Q: What does DFT-HSE06 give for a substitutional Cl dopant (Cl(Si)) in elemental silicon (Si) (charge +2, spin 1/2, about C2v symmetry, nucleus: Si with 4 Si at 2.35 to 2.36 Å, 5.68 Å from the atom with the most spin, mean of 2 alike)?
A: The spin density integrated over the atom's Voronoi cell is 0.006 electrons, the local s-channel spin population (PAW-sphere projection) is 0.001 electrons and the Np↑ − Np↓ in the atom's PAW sphere is 0.001 electrons.